[r2SCAN on r2SCAN+rVV10 geometries] p(2×2) asymmetric-dimer reconstruction of clean Si(100), Cl atom (bonded to Si of the surface; one of 2 alike) of reacted HfCl4 (split into Cl2Hf (on Si) and 2 × Cl (on Si)), coverage 0.85 per nm² (remark: other products may be lower): Bader charge on Cl in the ground state = -0.76 e, net Bader charge of the core-ionized chlorine atom, core-hole charge included = -0.03 e, increase in the adsorbate's Bader electron population with the core hole (an overestimate of the charge transfer) = 0.19, CLS_max − CLS_min for Cl 2p3/2 over like atoms (initial state) = 0.09 eV
[r2SCAN-D4/SMD//B3LYP-D4 with 12 explicit outer waters] reaction [TaO(OH)₃(H₂O)₂] + CH₄N₂O ⇌ [Ta(CH₄N₂O)(OH)₅] + H₂O in aqueous solution, ligand, in any protonation state: urea (remark: not checked against measurements, and ωB97M-V/SMD's mean absolute error on binding constants is 1.8 log units): log K_eq at 25 °C = 1.0